trigonal Tl2Ba3PuO9 in P-3m1 / HSE06 / calculated minimum direct energy gap: 1.83 eV